Computed values

formula	symmetry	system	experiment	method	remark	result
orthorhombic Ca1 In1 Mg1	No. 62	neutral Ca antisite on the Mg site, 24-atom supercell	-	HSE06	-	density of states within about 0.4 eV of the Fermi level 0.528 states/eV per atom
monoclinic Cr1 Hf1 N3 Nb1	No. 12	-	-	MS1	not the ground state; doubtful: it includes the strain energy of another functional's geometry	formation energy -1.09 eV per atom
Mg8Au3Sn2	Cmmm	(010) surface, 13.7 Å film	-	optB88-vdW	doubtful: it includes the strain energy of another functional's geometry	surface energy 0.75 J/m²
MnTiF6	R-3	neutral F vacancy, 32-atom cell	-	r²SCAN+rVV10	-	net spin moment of the cell 21 μB; largest spin moment on one atom 4.387 μB
hexagonal Au1 In1 Mg1	No. 189	neutral vacancy on the Au sublattice (next to 3 In and 6 Mg), 27-atom supercell	-	SCAN+rVV10	-	density of states within about 0.4 eV of the Fermi level 0.310 states/eV per atom
Nb6PtAg	Pm-3	Au substituting for Ag, 1 in 4	-	r²SCAN	-	lattice constant a 5.195 Å; mean distance from the doped site to its 12 nearest neighbours 2.914 Å; change in volume per atom -0.023 %
trigonal S8 Ta1 V1 W2	No. 156	neutral vacancy on the W sublattice (site 2 of 2), 36-atom simulation cell, with respect to the elemental phases	-	rVV10	-	formation energy 5.01 eV
orthorhombic B4 Ga1 P5	No. 44	Al-for-B substitution (site 1 of 2), site fraction 1/12	-	r²SCAN+rVV10	-	substitution energy 0.45 eV
HfNi4P2	P42/mnm	(001) surface, 3.5 Å film	-	PBEsol+DMFT	-	largest lasting moment of a d shell in the paramagnet 0.131 μB; largest instantaneous moment of a d shell 0.997 μB; mass enhancement of the quasiparticles 1.500
tetragonal Mo1 Nb8	No. 139	-	-	PET-MAD-S 1.6 (machine-learned potential)	-	formation energy -0.03 eV per atom
orthorhombic Al3 Ni2 Pt2 Si5	No. 42	-	-	MACE-MPA-0 (machine-learned potential)	-	bulk modulus 147 GPa
P1 S3 Zn1	-	2D sheet	-	HSE06	-	ionization energy 7.16 eV
cubic Au1 Mg1 Pt1 Sc1	No. 216	(110) surface, d_slab = 9.2 Å	-	PBEsol	-	surface energy 1.26 J/m²
Rb2ScAgF6	R-3	neutral Sc-on-Ag antisite, 40-atom cell	-	mTASK	-	largest spin moment on one atom 0.890 μB
orthorhombic B4 Cr1 W3	No. 44	-	-	PBEsol	-	lowest optical phonon at the zone centre (negative if imaginary) 126.6 cm⁻¹
chalcopyrite zinc tin arsenide	No. 122	Ti-for-Sn substitution, site fraction 1/8	undoped ZnSnAs2 (chalcopyrite, I-42d): band gap = 0.73 eV (300 K)	r²SCAN+rVV10	-	theoretical widest gap near the Fermi level 0.682 eV; theoretical gap between filled and empty levels 0.682 eV